Simulation summary

Q: What does PBEsol give for NaNiO₂ (P2₁/c)?
A: The lowest q = 0 optical phonon frequency ν_opt (minus sign if imaginary) is 143.5 cm-1.

Q: What does PET-OMAD-S (machine-learned potential) give for Mg3AuN (Pm-3m)?
A: The Voigt–Reuss–Hill shear modulus is 48.97 GPa, the aggregate Young's modulus Y (VRH) is 123.5 GPa, the elastic stiffness coefficient c11 is 146.2 GPa, the elastic stiffness coefficient c12 is 55.95 GPa, the elastic stiffness coefficient c44 is 51.71 GPa and the polycrystalline Poisson's ratio ν (Hill average) is 0.261.

Task: estimate the MN15 result for MgCdHg₄Te₆ (P3m1) ((0001)-plane biaxial strain: +1%).
Answer: calculated VBM–CBM gap 1.13 eV

Q: What does HISS give for CuGePS (R3m)?
A: The lowest q = 0 optical phonon frequency ν_opt (minus sign if imaginary) is 81.04 cm-1.

Q: What does r²SCAN+D3(BJ) give for Ti₂AlN (P6₃/mmc)?
A: The calculated VBM–CBM gap is 0.00 eV.
As measured, Ti2AlN (P63/mmc) has a band gap of 0 eV (MAX phase, a metal, no gap).

Task: estimate the r2SCAN result for In₃SbP₃As (Amm2) (cell parameters taken from In₃GaP₃As).
Answer: calculated VBM–CBM gap 0.00 eV

Task: estimate the SevenNet-0+D3(BJ) (machine-learned potential) result for CaMgSn₂O₆ (Imm2).
Answer: mean atomic volume 12.1 Å3/atom

Q: What does PBEsol give for Sr₂CaAu₃Si₆ (C2/m)?
A: The lowest q = 0 optical phonon frequency ν_opt (minus sign if imaginary) is 50.86 cm-1.